HfCl4 adsorbed on a full inhibitor layer of diethyl disulfide (bound by Et2S2 → 2 C2H5S*; 2.7 per nm²), less one molecule per cell, on bare W(110) (1.48 nm² cell) was studied in r2SCAN+rVV10 (remark: it binds more strongly between the inhibitors), where its nearest-neighbor distance from the molecule's Cl to surface W equals 3.39 angstrom, its height of the precursor Hf atom above the topmost heavy atom of the undisturbed layer equals 1.1 angstrom and its net QTAIM (Bader) charge of the adsorbed species equals -0.09 e.